First-principles data

Within r2SCAN, the carbon–scandium complex (CN–ScAl) in AlN (charge +3, C1 symmetry, atom: the defect's C, with 1 N, 2 Al and 1 Sc as neighbours) is found to have a largest principal self-force constant with all other atoms frozen of 35.9 eV/Å², an intermediate principal value of the onsite force-constant tensor Φ$_{ii}$ (all other atoms clamped) of 19.7 eV/Å² and a self-force constant along the softest principal axis with the rest of the lattice frozen of 8.06 eV/Å².
Within r2SCAN, the manganese–sulfur complex (MnGa–SN) in GaN (charge 0, Cs symmetry, atom: the defect's S, with 3 Ga and 1 Mn as neighbours) is found to have a largest principal self-force constant with all other atoms frozen of 17.4 eV/Å², an intermediate principal value of the onsite force-constant tensor Φ$_{ii}$ (all other atoms clamped) of 17.1 eV/Å² and a self-force constant along the softest principal axis with the rest of the lattice frozen of 14.5 eV/Å².
Within r2SCAN, N on O's site next to Si on Hf's site in HfO2 (Pca21) (charge +3, at a 3-fold site of O, C1 symmetry, atom: the defect's N, with 2 O and 1 Si as neighbours) is found to have a largest principal self-force constant with all other atoms frozen of 33.1 eV/Å², an intermediate principal value of the onsite force-constant tensor Φ$_{ii}$ (all other atoms clamped) of 18.8 eV/Å² and a self-force constant along the softest principal axis with the rest of the lattice frozen of 15.9 eV/Å².
The silicon–oxygen complex (Si$_\text{Ga}$–O$_\text{i}$) in beta-Ga$_{2}$O$_{3}$ (charge -1, at a 4-fold site of Ga, C1 symmetry, atom: the defect's O, with 1 Si, 2 Ga and 3 O as neighbours) was studied in r2SCAN (remark: the structure may be metastable in r2SCAN), where its largest principal self-force constant with all other atoms frozen equals 31.4 eV/Å², its intermediate principal value of the onsite force-constant tensor Φ$_{ii}$ (all other atoms clamped) equals 20.0 eV/Å² and its self-force constant along the softest principal axis with the rest of the lattice frozen equals 15.4 eV/Å².
Within r2SCAN, the nitrogen–silicon complex (NO–SiLa) in hexagonal La$_{2}$O$_{3}$ (charge +2, at a 4-fold site of O, C1 symmetry, atom: the defect's Si, with 3 O and 1 N as neighbours) is found to have a largest principal self-force constant with all other atoms frozen of 42.7 eV/Å², an intermediate principal value of the onsite force-constant tensor Φ$_{ii}$ (all other atoms clamped) of 35.9 eV/Å² and a self-force constant along the softest principal axis with the rest of the lattice frozen of 31.8 eV/Å².
The nitrogen–silicon complex (NO–SiAl) in α-Al$_{2}$O$_{3}$ (charge -2, C1 symmetry, atom: the defect's Si, with 1 N and 2 O as neighbours) was studied in r2SCAN, where its largest principal self-force constant with all other atoms frozen equals 41.1 eV/Å², its intermediate principal value of the onsite force-constant tensor Φ$_{ii}$ (all other atoms clamped) equals 28.1 eV/Å² and its self-force constant along the softest principal axis with the rest of the lattice frozen equals 25.0 eV/Å².
Within r2SCAN, the boron–phosphorus complex (BGe–PSi) in zinc-blende Si$_{0.5}$Ge$_{0.5}$ (F$\bar{4}$3m) (an ordered alloy, charge 0, C3v symmetry, atom: the defect's P, with 1 B and 3 Ge as neighbours) is found to have a largest principal self-force constant with all other atoms frozen of 11.3 eV/Å², an intermediate principal value of the onsite force-constant tensor Φ$_{ii}$ (all other atoms clamped) of 11.2 eV/Å² and a self-force constant along the softest principal axis with the rest of the lattice frozen of 10.5 eV/Å².
Within r2SCAN, Cl on O's site next to Sr on Zr's site in monoclinic ZrO2 (P21/c) (charge +3, at a 3-fold site of O, C1 symmetry, atom: the defect's Cl, with 4 O, 3 Zr and 1 Sr as neighbours) is found to have a largest principal self-force constant with all other atoms frozen of 27.7 eV/Å², an intermediate principal value of the onsite force-constant tensor Φ$_{ii}$ (all other atoms clamped) of 19.4 eV/Å² and a self-force constant along the softest principal axis with the rest of the lattice frozen of 16.4 eV/Å².